DFT results

Calculations on rhombohedral Ga₅P₂BiSb₂ in R3m, rhombohedral with SevenNet-0 (machine-learned potential) yield a lowest zone-center optical phonon frequency (negative if imaginary) of 27.21 cm-1. With SevenNet-0 (machine-learned potential), we obtain for rhombohedral MgTi₃Co₄ in R3̄m, rhombohedral a lowest zone-center optical phonon frequency (negative if imaginary) of 88.97 cm-1. Calculations on ZrVCu2Ga4 in P4mm with PBEsol yield a lowest zone-center optical phonon frequency (negative if imaginary) of 77.27 cm-1. With rVV10, we obtain for monoclinic C₁₈H₁₀Br₂N₂O₄ in P2₁/c, monoclinic (at p = 2 GPa) (remark: doubtful: the cell's symmetry or starting geometry may have kept it from a lower structure) a lowest zone-center optical phonon frequency (negative if imaginary) of 37.85 cm-1. With r²SCAN, we obtain for cubic Li₂CdIn in F4̄3m, cubic a lowest zone-center optical phonon frequency (negative if imaginary) of 121.2 cm-1. Calculations on tetragonal TiFe₂In in P4/mmm, tetragonal with r²SCAN (remark: doubtful: it relaxed to a cell whose proportions differ from the given one's by over 8%) yield a lowest zone-center optical phonon frequency (negative if imaginary) of 103.2 cm-1. With MACE-MPA-0 (machine-learned potential), we obtain for monoclinic K₄CdZnSn₂ in C2/m, monoclinic a lowest zone-center optical phonon frequency (negative if imaginary) of 41.87 cm-1. Calculations on orthorhombic Fe₂Co₃PtNi₂ in Pmm2, orthorhombic with EAM (force field) yield a lowest zone-center optical phonon frequency (negative if imaginary) of 88.10 cm-1. Calculations on Ce2PdRh5B2 in I4/mmm with MACE-MPA-0 (machine-learned potential) yield a lowest zone-center optical phonon frequency (negative if imaginary) of 66.29 cm-1. Calculations on monoclinic In₂Si₂O₇ in C2/m, monoclinic ([001] axis strained uniaxially by -1%) with PBEsol yield a lowest zone-center optical phonon frequency (negative if imaginary) of 107.0 cm-1, an average high-frequency dielectric constant of 3.470 and a zero-frequency electronic refractive index (directional average) of 1.863. Calculations on C2H3AuClN in P21/m (at 1 GPa) with r²SCAN+D3(BJ) yield a lowest zone-center optical phonon frequency (negative if imaginary) of 27.55 cm-1. Calculations on monoclinic Mg₂SnCdSe₄ in C2/m, monoclinic with PET-OMat-S+D3(BJ) (machine-learned potential) yield a lowest zone-center optical phonon frequency (negative if imaginary) of 62.43 cm-1. Calculations on tetragonal Sr₂Hg₃ZnGa₄ in P4̄m2, tetragonal with PBEsol yield a lowest zone-center optical phonon frequency (negative if imaginary) of 28.64 cm-1. With PET-OMat-S+D3(BJ) (machine-learned potential), we obtain for triclinic C₂₄H₂₂N₂O₄ in P1̄, triclinic a lowest zone-center optical phonon frequency (negative if imaginary) of 38.56 cm-1. With PET-OMat-S (machine-learned potential), we obtain for trigonal RbNaPb₂Bi₂ in P3m1, trigonal a lowest zone-center optical phonon frequency (negative if imaginary) of 22.10 cm-1. With MACE-MPA-0 (machine-learned potential), we obtain for hcp Cu in P63/mmc (+1.5% biaxial strain in the (0001) plane) a lowest zone-center optical phonon frequency (negative if imaginary) of 109.4 cm-1. With GFN1-xTB (tight binding), we obtain for trigonal Pb₅MgSe₃Te₃ in P3m1, trigonal a lowest zone-center optical phonon frequency (negative if imaginary) of 25.68 cm-1. With PET-OMat-S (machine-learned potential), we obtain for trigonal Pd₃AgCu₄In₄ in P3m1, trigonal a lowest zone-center optical phonon frequency (negative if imaginary) of 13.56 cm-1. Calculations on monoclinic Ag₂CdSiS₂Se₂ in C2, monoclinic with PBEsol yield a lowest zone-center optical phonon frequency (negative if imaginary) of 30.28 cm-1, a strong optical absorption onset E_onset at 10 μm⁻¹ of 2.267 eV, a 589 nm reflectivity of 27.48 %, a refractive index n (λ = 589 nm) of 3.156, an extinction coefficient κ (λ = 589 nm) of 0.366 and a refractive index n (λ = 193 nm) of 2.107. With rVV10, we obtain for ZrFeC2 in P4/nmm a lowest zone-center optical phonon frequency (negative if imaginary) of 113.0 cm-1. Calculations on tetragonal SrGaAlS₄ in P4/nbm, tetragonal with PBEsol yield a lowest zone-center optical phonon frequency (negative if imaginary) of 58.13 cm-1. With PBE0-1/3, we obtain for triclinic Cu₂Mo₂O₇ in P1̄, triclinic a lowest zone-center optical phonon frequency (negative if imaginary) of 31.35 cm-1. With PET-MAD-S 1.6 (machine-learned potential), we obtain for CsIF2 in R-3m a lowest zone-center optical phonon frequency (negative if imaginary) of 58.56 cm-1. Calculations on RbAgC2 in P42/mmc with PET-MAD-S 1.6 (machine-learned potential) yield a lowest zone-center optical phonon frequency (negative if imaginary) of 26.81 cm-1. With PBEsol, we obtain for hexagonal ScTi₃N₄ in P6₃/mmc, hexagonal a lowest zone-center optical phonon frequency (negative if imaginary) of 88.35 cm-1. With PET-MAD-S 1.6 (machine-learned potential), we obtain for InIrF6 in R-3 a lowest zone-center optical phonon frequency (negative if imaginary) of 137.9 cm-1. With HSE06, we obtain for tetragonal Mg₂HfPb in P4/mmm, tetragonal a lowest zone-center optical phonon frequency (negative if imaginary) of 93.36 cm-1. With SevenNet-l3i5 (machine-learned potential), we obtain for tetragonal SnPb₄CGe₄ in I4̄m2, tetragonal a lowest zone-center optical phonon frequency (negative if imaginary) of 20.45 cm-1. With SevenNet-0 (machine-learned potential), we obtain for hexagonal Ta₄Al₂₃ in P6₃/mmc, hexagonal a lowest zone-center optical phonon frequency (negative if imaginary) of 34.39 cm-1. With EAM (force field), we obtain for orthorhombic CoTaMo₄ in Cmmm, orthorhombic a lowest zone-center optical phonon frequency (negative if imaginary) of 111.8 cm-1. Calculations on triclinic C₁₀CdMn₂O₁₀ in P1̄, triclinic with r²SCAN+rVV10 yield a lowest zone-center optical phonon frequency (negative if imaginary) of 52.90 cm-1. With LDA, we obtain for La2Sb2Te3 in R-3m a lowest zone-center optical phonon frequency (negative if imaginary) of 29.85 cm-1.